Crystal & System & Theory & Effective coordination number of germanium & Mean bond length of germanium atoms [angstrom] & Effective coordination number of hafnium & Mean bond length of hafnium atoms [angstrom] & Effective coordination number of zirconium & Mean bond length of zirconium atoms [angstrom] \\
\hline
germanium-doped Hf0.5Zr0.5O2, monoclinic P21/c polymorph, 6.25% cation-site doping & Hf15Zr15Ge2O64 SQS supercell, one configuration, matched to the polar phase's (111) plane at +2% biaxial strain, own lowest-energy orientation & r2SCAN+rVV10 & 5.7 & 1.936 & 6.7 & 2.124 & 6.6 & 2.132 \\